DFT results

crystal; system; theory; remark; result
formation of CH2CH2I* and H* from CH3CH2I* on the Mo(110) slab with EtCp preadsorbed at a surface density of 2.3 nm⁻²; supercell area of 1.75 nm²; harmonic transition-state theory on RPBE//rev-vdW-DF2; "the path may rise further; only an estimate, as no saddle converged; may be too fast, as any rise to the separated fragments isn't counted; a reactant or product has no intact minimum; further bonds break past the saddle; the reactant is unbound in this method, so this means little"; "decadic logarithm of the forward rate coefficient in s⁻¹ at 200 °C 6.7; decadic logarithm of the forward rate coefficient in s⁻¹ at 300 °C 7.6; decadic logarithm of the forward rate coefficient in s⁻¹ at 400 °C 8.3"
reaction Al(dmap)I2* → AlI2* + dmap* on Al/Cu-terminated θ-CuAl2(101); dmap: 1-dimethylamino-2-propoxide; harmonic transition-state theory on rev-vdW-DF2; "this method missed its lab check on barriers; an earlier saddle may be higher"; "decadic logarithm of the forward rate coefficient in s⁻¹ at 200 °C 3.2; decadic logarithm of the forward rate coefficient in s⁻¹ at 300 °C 5.0; decadic logarithm of the forward rate coefficient in s⁻¹ at 400 °C 6.3; log10 of the reverse rate constant in s⁻¹ at 300 °C, per site at unit coverages 5.3; log10 γ at 300 °C, γ = reaction probability per gas-surface collision -0.8"
reaction Al(N(CH3)2)3* → Al(N(CH3)2)2* + N(CH3)2* on Al/Ni-terminated NiAl(110) precovered with 1.2 iPr-dad per nm²; 1.64 nm² cell, iPr-dad: 1,4-diisopropyl-1,4-diazabutadiene; harmonic transition-state theory on r²SCAN+rVV10//rev-vdW-DF2; "the same calculation in rev-vdW-DF2 missed its lab check on clean surfaces' barriers; may be too fast, as any rise to the separated fragments isn't counted"; "decadic logarithm of the forward rate coefficient in s⁻¹ at 200 °C 3.1; decadic logarithm of the forward rate coefficient in s⁻¹ at 300 °C 4.8; decadic logarithm of the forward rate coefficient in s⁻¹ at 400 °C 6.1"
elementary step cyclo[CCCHCHCHCH]* → cyclo[CCCCHCHCH]* + H* on the Rh(100) surface; -; harmonic transition-state theory on r²SCAN+rVV10//rev-vdW-DF2; the same calculation in rev-vdW-DF2 missed its lab check on barriers; "decadic logarithm of the forward rate coefficient in s⁻¹ at 200 °C -2.1; decadic logarithm of the forward rate coefficient in s⁻¹ at 300 °C 0.6; decadic logarithm of the forward rate coefficient in s⁻¹ at 400 °C 2.6; log10 of the reverse rate constant in s⁻¹ at 300 °C, per site at unit coverages 9.0"